First-principles data

Q: What does GGA-PBE give for BaSrTiSnO6 [Pmmm] (remark: doubtful: the cell and its end members may not have kept one structure)?
A: The mixing energy relative to Ba2TiSnO6 and Sr2TiSnO6 in the P4/mmm structure is 2.691 meV/atom.